Calculated properties

## sodium bismuth sulfide (No. 166)
r2SCAN, of the electrons alone, at long wavelengths results
n_max − n_min: 0.742
refractive index n: 2.760

## GaLaN2 (No. 19)
r2SCAN, of the electrons alone, at long wavelengths results
n_max − n_min: 0.172
refractive index n: 2.753

## chalcopyrite BeSiAs2 (I-42d)
r2SCANh, of the electrons alone, at long wavelengths results
n_max − n_min: 0.016
refractive index n: 3.025

## MoO4P (No. 63)
HSE06, on the structure from r2SCAN+U, of the electrons alone, at long wavelengths results
n_max − n_min: 0.100
refractive index n: 1.873